DFT results

Mo-for-Si substitution at the CSL interface of tetragonal MoSi2(110) and TiN(111) (N-terminated), one antisite atom per 0.71 nm², matched at 4:9 surface cells, rotated by 0.1°, TiN strained by 0.9% and 0.6% by RPBE (remark: the same calculation in r2SCAN missed its lab check; an idealized interface, with no sites tried inside the TiN; the fracture surfaces are metastable) => change in work of separation per antisite atom from the Rice–Wang model, antisite on the MoSi2 fracture surface, negative for embrittlement -0.21 eV
the gas-phase dissociative ionization e⁻ + ZrCpCl → ZrCl⁺ + Cp + 2 e⁻ by PBE0-D3(BJ)//ωB97X-D3(BJ) (remark: not checked against measurements) => 0 K thermochemical limit for the reaction 11.53 eV
aqueous conversion of [ZnCl(H2O)5]⁺ (octahedral, singlet) to [ZnCl(H2O)3]⁺ (tetrahedral, singlet), balanced by liquid water by LC-ωPBE-D3(BJ)/SMD//B3LYP-D4 with no outer waters (remark: not checked against measurements) => standard Gibbs free energy change at 25 °C -6.0 kJ/mol
H-terminated Si(100)-(2×1) (one H per dimer atom), Hf atom (in C9H17HfN2; bonded to 2 N and 5 C, and to Si of the surface) of the adsorbed product of the step Si-H* + HfCp(NMe2)3 → Si-Hf(C5H5)(NMe2)2* + HNMe2, coverage 0.85 per nm² by HSE06 ΔSCF on r2SCAN+rVV10 geometries (remark: not checked against measurements; the product may have lower forms; less sure for a transition metal in a compound) => core-level shift (CLS) of Hf 4f7/2 referenced to Hf with 3 N and 5 C bonded neighbors in the isolated HfCp(NMe2)3 molecule -0.13 eV
LaNiSi in I4_1md, r2SCAN structure by LAK => specific Sharvin conductance, (001) plane 0.249 ×10¹⁵ S/m², specific Sharvin conductance, (100) plane 0.383 ×10¹⁵ S/m², specific Sharvin conductance, (110) plane 0.417 ×10¹⁵ S/m², specific Sharvin conductance, (101) plane 0.381 ×10¹⁵ S/m², specific Sharvin conductance, (111) plane 0.412 ×10¹⁵ S/m²
InGaZnO4 in a low-density amorphous state at 4.75 g/cm³, Ga atom (bonded to 4 O; 3.36 Å from the defect) at an O vacancy (charge 0; the missing O was bonded to 2 In and 1 Ga; nearest metals Ga at 1.6 Å, In at 1.8 Å, In at 2.4 Å, Ga at 3.4 Å and In at 3.6 Å) by r²SCAN (remark: such values missed their lab check; a learned potential made the glass) => ⁷¹Ga C_Q 13.1 MHz, electric field gradient asymmetry parameter 0.88
amorphous SiO2 with 4.1×10¹⁴ OH/cm², reaction [C2F3O2]* + Ru(EtCp)2 → EtCp* + [C2F3O2]Ru(EtCp) (Ru(EtCp)2 = bis(ethylcyclopentadienyl)ruthenium) at a full inhibitor layer of CF3COOH (bound by CF3COOH + OH* → C2O2F3* + H2O; 3.4 per nm²), 1.45 nm² cell, gas at 10 Pa by transition-state theory on HSE06-D3(BJ)//r2SCAN+rVV10 (remark: not checked against measurements; from a constrained structure, not a true saddle; one patch of a glass that a learned potential made; the slab has a lower form; with estimated vibrations) => lg(k_rev/s⁻¹), T = 250 °C 7.0, log10 of the fraction of impinging molecules that react at 250 °C -38.1
N on O's site in a stack of amorphous Al2O3 between W(110) electrodes, 1.4 Å from the electrode's outer plane at interface 1, at a site bonded to 1 Al + 3 W, 8.8×10¹³ per cm² by HSE (remark: one site in one model; unstable Bader basins) => electron transfer to the electrode from the defect (QTAIM/Bader), number of electrons -0.26, charge state of the N atom by Bader charge partitioning -1.77 e
conversion of adsorbed CH3C(CH2)O and adsorbed oxygen into adsorbed CH3C(CH)O and adsorbed OH on Mo(110) by r2SCAN+rVV10//rev-vdW-DF2 (remark: the same calculation in rev-vdW-DF2 missed its lab check) => activation barrier with respect to the separately adsorbed reactants 1.37 eV
aluminum in Fm-3m, Mn_Al-H_i pair, 108-site supercell, 3.35 Å apart, sharing 2 host neighbours, H beside 4 Al by r²SCAN => closest H-Al contact 1.83 Å
thermal ALD of Ir on Ir(111) using Ir(Me-amd)(CO)2 and NH3, doses: 10 Pa for 2 s then 100 Pa for 10 s, with 5 s purges, Me-amd: N,N'-dimethylacetamidinate by a mean-field microkinetic model on RPBE//rev-vdW-DF2 (worse than guessing on published processes) (remark: this model missed its lab check; the model has no sink for the precursor's carbon, so any that stays limits growth; near this end, growth that counts as self-limited may still rise with the dose) => minimum temperature of the ALD window, scanned from 50 to 400 °C 375 °C
180° polarization domain wall on (11-20) in wurtzite-structure Al0.917B0.083N, the armchair inversion boundary, one random arrangement of 240 sites by r2SCAN+rVV10 (remark: not checked against measurements) => domain wall energy 312 mJ/m², average domain wall migration barrier per unit area for a one-step advance of a flat wall 273 mJ/m²
In–Sn pair (neutral atoms, isolated), lowest electronic state found, spin-unrestricted by scalar-relativistic LDA (remark: unlike r2SCAN's) => number of unpaired electrons (n_α − n_β) at r = 0.5 Å 3, number of unpaired electrons (n_α − n_β) at r = 2.2 Å 1
MoCl5 adsorbed on bare Rh(111), coverage 1.01 per nm², intact by rev-vdW-DF2 (remark: the clean slab may have lower forms) => length of the shortest adsorbate-to-surface Mo-Rh bond 2.42 Å
a-HfO2 surface covered with fluorine at 6.7 atoms/nm², reaction BuSH → SBu* + H* (by S-H scission; BuSH = butanethiol), 1.19 nm² cell by ωB97M-V//r2SCAN+rVV10 (remark: not checked against measurements; one patch of a glass that a learned potential made; the slab has a lower form) => reaction energy before product desorption, relative to the separated reactants -0.54 eV
SiHF2-H + H2O2 reaction (Si–H oxidation, aqueous), 3 further explicit waters, etchant at 1 mol/L, multistep oxidation by ωB97M-V/C-PCM//B3LYP-D4 (remark: this method missed its lab check) => ΔG(separated reactants → reactant complex) at 25 °C 22.4 kJ/mol, Gibbs free energy of the first transition state (Si-O bond formation and H transfer) relative to the separated reactants at 25 °C 42.8 kJ/mol, Gibbs free energy of the intermediate (adduct) relative to the separated reactants at 25 °C 38.2 kJ/mol, Gibbs energy of the second transition state relative to the separated reactants (Si-O forms, H-O forms, Si-H breaks, O-O breaks and H transfer, 25 °C) 88.1 kJ/mol, Gibbs free energy of the product complex relative to the separated reactants at 25 °C -437.9 kJ/mol
H at an interstitial site in amorphous In-Ga oxide (In:Ga = 1:2 at. ratio), mean over sites by HSE (remark: a learned potential made the glass; not checked against measurements) => lowest one-hop O–O proton transfer barrier, q = +1 0.76 eV
bare (001) surface of C54-TiSi2, surface Ti atom (bonded to 7 Si, and to O and N of the adsorbate; 0.1 Å above the adsorbate-free surface's top heavy atom) beside intact adsorbed N2O, coverage 0.64 per nm² by r2SCAN+rVV10 (remark: the thin slab distorts; the surface is metastable, as it has a lower form; at best metastable, as a reacted form is lower) => minimum bond distance r_min(Ti–Si) 2.62 Å, distance from Ti to its farthest bonded Si neighbor 2.87 Å, interatomic distance of the Ti-O bond (substrate to adsorbate) 1.92 Å, interatomic distance of the Ti-N bond (substrate to adsorbate) 2.12 Å
gaseous MoI2, name: molybdenum diiodide by binary-encounter-Bethe (BEB) theory on Hartree-Fock orbitals with an ωB97M-V threshold (remark: not checked against measurements; Hartree-Fock's electronic state may differ from DFT's) => electron-impact ionization rate constant (Maxwellian EEDF, T_e = 2 eV) 9e-16 m³/s, electron-impact ionization rate constant (Maxwellian EEDF, T_e = 3 eV) 6.2e-15 m³/s, electron-impact ionization rate constant (Maxwellian EEDF, T_e = 5 eV) 3.4e-14 m³/s, electron-impact ionization rate constant (Maxwellian EEDF, T_e = 10 eV) 1.4e-13 m³/s
the gas-phase dissociative ionization e⁻ + BrCN → CBr + N⁺ + 2 e⁻, parent molecule: cyanogen bromide by B2GP-PLYP-D3(BJ)//ωB97X-D3(BJ) (remark: this method's mean absolute error is over its lab check's limit) => 0 K thermochemical limit for the reaction 22.56 eV
gaseous SiMe3(NEt2), name: (diethylamino)trimethylsilane by ωB97X-D3(BJ) => charge on the Si atom from Hirshfeld population analysis (HPA) 0.41 e, least positive methyl ligand charge (Hirshfeld) -0.11 e, most positive methyl ligand charge (Hirshfeld) -0.09 e, Hirshfeld fragment charge q(NEt2) -0.10 e
gaseous PbMe, name: methyllead by ωB97M-V without VV10//ωB97X-D3(BJ) (remark: not checked against measurements) => mean electronic polarisability at zero frequency 10.4 Å³
a shorted capacitor of polar (Pca21) Hf0.5Zr0.5O2 (111) between Ru(0001) electrodes, 6 cation planes thick, ordered alloy, hcp Ru strained to fit the film, abrupt single-domain model, polarization counted from cubic fluorite, with 1 O added for each outermost cation at its top interface, polarized toward the top interface by r2SCAN+rVV10 (remark: not checked against measurements) => polarization along the film normal for the mid-film structure at zero electric field, with respect to cubic fluorite 39.5 μC/cm², electric displacement at the centre of the film 41.9 μC/cm², perpendicular strain ε_⊥ at the centre of the film, measured from bulk with the same in-plane lattice 0.0 %, mean out-of-plane polar cation–anion displacement δ_z in the bulk crystal 0.17 Å
zincblende GeSi in F-43m, Ta in an interstitial position, with the pure elements as reservoirs by HSE (remark: a lower state may be missing; a hybrid suits this metal reservoir poorly; not checked against measurements) => formation energy (E_F = E_g/2) 3.54 eV, lowest-formation-energy charge state at midgap 0.00 e, defect formation energy of the +2 charge state for E_F at the valence band edge 2.86 eV, defect formation energy of the +1 charge state for E_F at the valence band edge 3.03 eV, defect formation energy of the 0 charge state for E_F at the valence band edge 3.54 eV, defect formation energy of the -1 charge state for E_F at the valence band edge 4.51 eV
cubic perovskite CsHgCl3, r2SCAN structure by r2SCAN + Boltzmann transport with a constant relaxation time (remark: this method missed its lab check on Hall coefficients for a constant mean free path; without dispersion, so weakly bound layers or chains may lie too far apart; its Fermi surface is small, so slight doping could change this greatly; it has a gap, or nearly one, in some functional, so may be no metal; may not be converged) => ordinary Hall effect (OHE) coefficient at 295 K (weak field, negative for electrons) -1430 ×10⁻¹⁰ m³/C
dimolybdenum nitride in I4_1/amd, substitutional Cu impurity at the N site by r²SCAN => QTAIM atomic charge q(Cu) -0.81 e, local magnetic moment on Cu 0.0 Bohr magnetons, relaxation volume 10.9 Å³, closest Cu-Mo contact 2.34 Å, closest Cu-N contact 2.97 Å
(0001) face of 4H-SiC with each surface silicon capped by a single hydrogen atom, band of the bend of SiH bonded to three C (6 modes per cell) at the reacting site after the step Si-H* + SiMe3(NMe2) → Si-SiMe3* + HNMe2, 1.0 nm² cell by r2SCAN+rVV10 (remark: the product may have lower forms; less sure, as it couples to atoms that were held) => minimum harmonic wavenumber among the band's modes 781 1/cm, ν̃_harm of the band's highest-wavenumber component 811 1/cm
fluorinated bixbyite In2O3(111), F areal density 3.4 × 10¹⁴ cm⁻², reaction In(py)* + 3 F* → In vacancy + InF3(py)(g) (py = pyridine) at a top In atom (originally bonded to 3 O and 3 F), 1.78 nm² cell by ωB97M-V//r2SCAN+rVV10 (remark: not checked against measurements; a state may be metastable) => energy required for desorption of the etch product 5.77 eV
Si–O bond cleavage in Si(OH)3-OSi(OH)F2 (a cluster model of SiO2) by HF together with H3O⁺ in aqueous solution, 3 further explicit waters, etchant at 1 mol/L, its parts already together, associative path by ωB97M-V/SMD//B3LYP-D4 (remark: this method missed its lab check) => gas-phase electronic term ΔE‡_gas of the Gibbs energy of activation at 25 °C -37.8 kJ/mol, contribution of implicit solvation to the free energy of activation at 25 °C 14.4 kJ/mol, zero-point component ΔE_ZPE of the Gibbs activation energy at 25 °C 19.0 kJ/mol, thermal enthalpy component of the free energy barrier at 25 °C -5.6 kJ/mol, −TΔS contribution to ΔG‡ at 25 °C 68.7 kJ/mol
ZrO2 in the tetragonal P42/nmc phase, clamped to the polar phase's (001) plane at -2% biaxial strain, in its own lowest orientation by GGA-PBEsol (remark: the same calculation in r2SCAN+rVV10 missed its lab check) => total energy relative to the ferroelectric orthorhombic (Pca2_1) film 15.4 meV per formula unit
α-alumina, substitutional C impurity at the Al site, charge 0, C3 symmetry by RPBE at r2SCAN's lattice => mean C–O distance (defect C to 3 O neighbours) 1.410 Å
wurtzite-type GaN with Sc substituting 33.3% of the cations in c-axis-oriented columns, stress-free, Ga32Sc16N48 cell, uniform polarization reversal through the layered hexagonal structure by r²SCAN (remark: the same calculation in r2SCAN+rVV10 missed its lab check; real films switch at far lower fields) => ideal coercive field from the steepest point of the switching energy profile, forward 24.8 MV/cm, intrinsic coercive field from the maximum slope of the switching path, backward 24.8 MV/cm